When a Ga_Sn-Ta_Sn pair in rutile SnO2 in No. 136 (charge +1, spin 1/2, about Cs symmetry, nucleus: Ta with 6 O at 1.90 to 2.06 Å, part of the defect, 4.83 Å from the atom with the most spin) is calculated with HSE06 hybrid DFT, the net spin on the atom (in its Voronoi cell) is 0.000 electrons. When a C_O-Sc_Hf pair in monoclinic HfO2 (charge 0, spin 1/2, on the O site with 3 Hf at a mean 2.08 Å, about C1 symmetry, nucleus: Sc with 6 O at 2.11 to 2.22 Å and 1 C at 2.29 Å, part of the defect, 2.29 Å from the atom with the most spin) is calculated with r2SCAN on HSE06 geometries, the net spin on the atom (in its Voronoi cell) is 0.010 electrons. We ran PBEsol on HSE06 geometries on W on Hf's site next to interstitial O in HfZrO4 in Pc (polar orthorhombic phase, Hf and Zr in alternate (001) planes, charge +1, spin 1/2, about C1 symmetry, nucleus: Hf with 7 O at 2.02 to 2.25 Å, 3.14 Å from the atom with the most spin) (remark: this charge is never the stable one) and found that its net spin on the atom (in its Voronoi cell) is -0.003 electrons. When a Mn_Ga-F_i pair in wurtzite GaN in No. 186 (charge +2, spin 1/2, about Cs symmetry, nucleus: Mn with 4 N at 1.56 to 1.90 Å, part of the defect and with the most spin) is calculated with PBEsol on HSE06 geometries (remark: may be spin-contaminated), the net spin on the atom (in its Voronoi cell) is 0.952 electrons. We ran PBEsol on HSE06 geometries on a Sc_Si-O_i pair in 4H-SiC in No. 186 (4H polytype, charge +1, spin 1, on the quasi-cubic site of Si, about C1 symmetry, nucleus: Si with 4 C at 1.83 to 1.88 Å, 1.83 Å from the atom with the most spin, mean of 2 alike) (remark: the ground state is unsure) and found that its net spin on the atom (in its Voronoi cell) is 0.012 electrons. We ran PBEsol on HSE06 geometries on a Si_Ga-V_Ga pair in cubic GaP (charge 0, spin 1, about Cs symmetry, nucleus: P with 4 Ga at 2.36 to 2.38 Å, 3.85 Å from the atom with the most spin, mean of 2 alike) and found that its net spin on the atom (in its Voronoi cell) is 0.047 electrons. We ran DD-PBE0 on HSE06 geometries on a Hf_Al-Si_Al pair in w-AlN (charge +1, spin 1/2, about C1 symmetry, nucleus: Hf with 5 N at 2.02 to 2.76 Å, part of the defect and with the most spin) (remark: sensitive to the k-mesh) and found that its net spin on the atom (in its Voronoi cell) is 0.485 electrons. We ran DD-PBE0 on HSE06 geometries on the point defect C_i in alpha-Ge (at the measured lattice, charge +1, spin 1/2, about C2v symmetry, nucleus: Ge with 4 Ge at 2.43 to 2.45 Å, 3.44 Å from the atom with the most spin, mean of 4 alike) and found that its net spin on the atom (in its Voronoi cell) is 0.028 electrons. When a Si_Zr-Sr_Zr pair in monoclinic ZrO2 in No. 14 (charge -1, spin 1/2, about C1 symmetry, nucleus: Si with 4 O at 1.62 to 1.69 Å, part of the defect, 3.07 Å from the atom with the most spin) is calculated with HSE06 hybrid DFT (remark: this charge is never the stable one), the net spin on the atom (in its Voronoi cell) is -0.002 electrons, the net s spin on the atom (in its PAW sphere) is -0.001 electrons, the net p spin on the atom (in its PAW sphere) is -0.002 electrons and the net d spin on the atom (in its PAW sphere) is 0.001 electrons. When a Se_Si-H_i pair in diamond cubic Si (charge 0, spin 1/2, about C3v symmetry, nucleus: Si with 4 Si at 2.35 to 2.36 Å, 5.84 Å from the atom with the most spin, mean of 3 alike) is calculated with PBEsol on HSE06 geometries (remark: the cell is far too small for this state), the net spin on the atom (in its Voronoi cell) is 0.005 electrons. When a N_O-H_i pair in A-La2O3 (charge -1, spin 1/2, on the O site with 6 La at a mean 2.73 Å, about C3v symmetry, nucleus: La with 7 O at 2.33 to 2.75 Å, 5.87 Å from the atom with the most spin, mean of 3 alike) is calculated with HSE06 hybrid DFT (remark: this charge is never the stable one), the net spin on the atom (in its Voronoi cell) is 0.004 electrons, the net d spin on the atom (in its PAW sphere) is 0.002 electrons and the net f spin on the atom (in its PAW sphere) is 0.001 electrons. When Zr on Si's site next to interstitial F in α-quartz SiO2 in P3221 (charge 0, spin 1/2, about C1 symmetry, nucleus: Zr with 4 O at 1.91 to 2.16 Å and 1 F at 2.07 Å, part of the defect, 2.16 Å from the atom with the most spin) is calculated with r2SCAN on HSE06 geometries, the net spin on the atom (in its Voronoi cell) is -0.009 electrons. When a Mg_Si-Si_N pair in β-Si3N4 (charge -2, spin 1/2, on the N site with 3 Si at a mean 1.74 Å, about Cs symmetry, nucleus: Si with 3 N at 1.76 to 1.78 Å and 1 Si at 2.21 Å, 2.21 Å from the atom with the most spin, mean of 2 alike) is calculated with HSE06 hybrid DFT, the net spin on the atom (in its Voronoi cell) is 0.035 electrons, the net s spin on the atom (in its PAW sphere) is -0.002 electrons, the net p spin on the atom (in its PAW sphere) is -0.001 electrons and the net d spin on the atom (in its PAW sphere) is 0.008 electrons. We ran HSE06 hybrid DFT on Ru on Ti's site in rutile TiO2 in P42/mnm (charge 0, spin 1, about D2h symmetry, nucleus: Ru with 6 O at 1.94 to 2.00 Å, part of the defect and with the most spin) and found that its net spin on the atom (in its Voronoi cell) is 1.513 electrons, its net s spin on the atom (in its PAW sphere) is 0.006 electrons, its net p spin on the atom (in its PAW sphere) is 0.005 electrons, its net d spin on the atom (in its PAW sphere) is 1.482 electrons and its net f spin on the atom (in its PAW sphere) is 0.001 electrons. When the point defect W_C in cubic diamond (C) (charge 0, spin 1, about Td symmetry, nucleus: W with 12 C at 1.86 to 2.59 Å, part of the defect and with the most spin) is calculated with DD-PBE0 on HSE06 geometries, the net spin on the atom (in its Voronoi cell) is 1.322 electrons. When B on Si's site next to P on Si's site in HfSiO4 in I41/amd (charge -1, spin 1/2, about C1 symmetry, nucleus: Si with 4 O at 1.62 to 1.63 Å, 5.49 Å from the atom with the most spin) is calculated with PBEsol on HSE06 geometries (remark: this charge is never the stable one), the net spin on the atom (in its Voronoi cell) is 0.001 electrons.